| crystal | symmetry | theory | valley splitting energy at the top of the valence band with the r2SCAN meta-GGA [meV] |
|---|---|---|---|
| WCu6SiSe8 | F-43m | r2SCAN with spin-orbit coupling | 0.000 |
| K2HgI4 | P-4m2 | r2SCAN with spin-orbit coupling | 0.000 |
| Hg2PbSeS2 | P1 | r2SCAN with spin-orbit coupling | 49 |
| NaLi2Sb | Fm-3m | r2SCAN with spin-orbit coupling | 0.000 |
| Sr2AlSbO6 | Fm-3m | r2SCAN with spin-orbit coupling | 0.000 |
| CsRbCl2 (cesium rubidium chloride) | Fm-3m | r2SCAN with spin-orbit coupling | 0.000 |
| RhK3H6F12 | R-3 | r2SCAN with spin-orbit coupling | 0.000 |
| Sr3BiBr3 (strontium bismuth bromide) | Pm-3m | r2SCAN with spin-orbit coupling | 0.000 |
| RbBr3 (rubidium bromide) | P2_1 | r2SCAN with spin-orbit coupling | 0.000 |
| WZ InAs | - | r2SCAN with spin-orbit coupling | 0.000 |
| Sb4Te3Se3 | Cm | r2SCAN with spin-orbit coupling | 0.000 |
| MgZnSe2 (magnesium zinc selenide) | I-42d | r2SCAN with spin-orbit coupling | 0.000 |
| Mg3BiSb (magnesium bismuth antimonide) | P3m1 | r2SCAN with spin-orbit coupling | 0.000 |
| ZnGaSnP3 (zinc gallium tin phosphide) | Cm | r2SCAN with spin-orbit coupling | 0.000 |
| Ag4SeS | Amm2 | r2SCAN with spin-orbit coupling | 0.000 |
| HfTe2O6 | P3 | r2SCAN with spin-orbit coupling | 0.000 |